Computed values

orthorhombic O₅PTa (Pnma), spin-unpolarized
functional: r²SCAN+U+rVV10
shear modulus: 62.6 GPa
Young's modulus: 165 GPa

orthorhombic BiSbSe3 (Pnma)
functional: r²SCAN+rVV10
shear modulus: 15 GPa
Young's modulus: 39 GPa

1T-PtTe₂
functional: r²SCAN+rVV10
shear modulus: 35 GPa
Young's modulus: 87 GPa

rhombohedral Li₄Pt₃Si (R32)
functional: DFT (r2SCAN)
shear modulus: 39.3 GPa
Young's modulus: 104 GPa

CuIn3Sb2Te2 (P-4m2)
functional: DFT (r2SCAN)
shear modulus: 22 GPa
Young's modulus: 56 GPa

CuInSiTe4 (I-4)
functional: r²SCAN+rVV10
shear modulus: 18 GPa
Young's modulus: 46 GPa

La3RhPd (R3)
functional: DFT (r2SCAN)
shear modulus: 7 GPa
Young's modulus: 21 GPa

Y3Co4 (Immm)
functional: DFT (r2SCAN)
shear modulus: 38 GPa
Young's modulus: 98 GPa

monoclinic Ga₇InN₈ (Cm)
functional: DFT (r2SCAN)
shear modulus: 102 GPa
Young's modulus: 260 GPa

orthorhombic B₄CrY (Pbam)
functional: r²SCAN+rVV10
shear modulus: 214 GPa
Young's modulus: 478 GPa

rhombohedral C₄Hf₃Ti (R-3m)
functional: DFT (r2SCAN)
shear modulus: 190 GPa
Young's modulus: 454 GPa

orthorhombic Pd₃Ti₂ (Cmcm)
functional: DFT (r2SCAN)
shear modulus: 41 GPa
Young's modulus: 114 GPa